We ran DFT-r2SCAN on tetragonal MnBeSe2 (space group No. 115) (up-up-down magnetic order) and found that its net magnetic moment μ is 0.42 μ_B/atom.
We ran r²SCAN+D3(BJ) on triclinic C6H4F8N2O6 (space group No. 2) and found that its calculated bandgap energy is 4.83 eV.
When tetragonal Pd6PbSb (space group No. 123) is calculated with PET-OMAD-S (machine-learned potential), the B0 is 149 GPa.
When tetragonal Ru4Cu (space group No. 87) ([100]–[001] shear strain: +5.4%) is calculated with LDA (VWN), the calculated bandgap energy is 0.00 eV.
When rhombohedral MgSc2Te4 (space group No. 166) is calculated with r²SCAN+D3(BJ), the second-order elastic constant C13 is 14.01 GPa, the second-order elastic constant C33 is 48.17 GPa, the second-order elastic constant C44 is 15.35 GPa, the isotropic Poisson ratio (VRH) is 0.227, the longitudinal wave speed cL in a polycrystal is 3.484 km/s and the transverse elastic wave velocity in the polycrystal is 2.071 km/s.
We ran MVS on trigonal CaZn5As4 (space group No. 164) and found that its calculated lowest direct bandgap is 1.145 eV.
We ran DFT-HSE06 on Bi2SbS2 (space group C2/m) and found that its min. Sb–1NN distance is 2.804 Å and its d_max from Sb to its first coordination shell is 3.687 Å.
We ran DFT-HSE06 on trigonal Ir5NiCu4 (space group No. 156) and found that its formation energy from the elements is 0.14 eV/atom.